Task: estimate the r²SCAN+rVV10 result for an inhibitor layer of pentanenitrile (bound by BuCN → C5H8N* + ½ H2) on bare copper(111) (lateral cell area 1.48 nm², 0.7 molecules per square nanometre) (remark: this layer may not form).
Answer: θ_vdW 0.21, diameter of the largest opening between the molecules 8.5 Å and average layer height above the surface, taken at the molecules' uppermost atoms 4.5 Å